{"formula": "KBe2BO3H2", "sg": "R32", "xc": "r²SCAN", "me* [m_e]": 0.73}